Q: What does r²SCAN give for CaAg2Al (P63/mmc)?
A: The volume per atom is 21.4 A^3/atom.